Simulation summary

SrLaSi4 (P2/c); rSCAN (remark: doubtful: it includes the strain energy of another functional's geometry); ΔE_mix vs. I41/amd SrSi2 and I41/amd LaSi2 -3.005 meV/atom